orthorhombic Al6NiRu5 [Cmmm] by DFT (r2SCAN) => mean atomic volume 13.0 Å³/atom
monoclinic TaPb2ScO6 [P2_1/c] by DFT (r2SCAN) => mean atomic volume 13.3 Å³/atom